Simulation summary

gaseous ZrCl4(CO), name: carbonyltetrachlorozirconium / ωB97X-D3(BJ) / stockholder (Hirshfeld) charge on Zr: 0.57 e / Hirshfeld charge q(Cl) per atom: -0.17 e / total Hirshfeld charge of the carbon monoxide ligand: 0.13 e
gas-phase reaction Bi(NMe2)3 + NH3 → Bi(NH2)(NMe2)2 + HNMe2 / PBE0-D3(BJ) (remark: not checked against measurements; the barrier from the reactants' complex may be much higher) / ΔH^‡ at 298 K for one step, referenced to isolated reactants: 44.5 kJ/mol / ΔS_act at 298 K, 1 bar (one step, reactants at infinite separation): -151 J/(mol K)